First-principles data

With HSE06 at r²SCAN's lattice, we obtain for Sn on Si's site next to interstitial N in diamond cubic Si in Fd-3m (charge -1, Cs symmetry) a N–Si separation averaged over 3 neighbours of the defect's nitrogen atom (64-site supercell, single-k-point sampling) of 1.747 Å.